Calculated properties

We ran r2SCAN on K2NiF4-type Ba<sub>2</sub>ZrS<sub>4</sub> and found that its bulk modulus is 60 GPa. We ran r2SCAN on CaRh5P3 (Cmcm) and found that its bulk modulus is 180 GPa. When Ni<sub>2</sub>Mo<sub>3</sub>O<sub>8</sub> (P6<sub>3</sub>mc, no. 186) is calculated with r2SCAN+U, the bulk modulus is 193 GPa. When GeV<sub>4</sub>Se<sub>4</sub>S<sub>4</sub> (F-43m, no. 216) is calculated with r2SCAN, the bulk modulus is 53 GPa. When CaMg<sub>2</sub>Ni<sub>9</sub> (R-3m, no. 166) is calculated with r2SCAN, the bulk modulus is 137 GPa. When BaCoO<sub>2</sub> (P3<sub>1</sub>21, no. 152) is calculated with r2SCAN+U, the bulk modulus is 91 GPa. We ran r2SCAN+rVV10 on LiUO<sub>2</sub>(PO<sub>4</sub>)·4H<sub>2</sub>O (P4/n, no. 85) and found that its bulk modulus is 35 GPa. When Mn<sub>2</sub>Fe<sub>7</sub> (P-3m1, no. 164) is calculated with r2SCAN, the bulk modulus is 140 GPa. We ran r2SCAN on Ti<sub>3</sub>GeO<sub>8</sub> (Cmmm, no. 65) and found that its bulk modulus is 239 GPa. When sodium aluminum molybdate (C2/c, no. 15) is calculated with r2SCAN, the bulk modulus is 45 GPa. We ran r2SCAN on V<sub>3</sub>AlC<sub>2</sub> (P6<sub>3</sub>/mmc, no. 194) and found that its bulk modulus is 211 GPa. We ran r2SCAN on RbHCl<sub>2</sub> (I4/mcm, no. 140) and found that its bulk modulus is 15 GPa.